## Ac2O2Se (P-3m1)
r²SCAN+rVV10 results
density: 8.20 g cm⁻³
ΔE vs. competing phases: 14 meV/atom
E_coh per atom: 6.61 eV/atom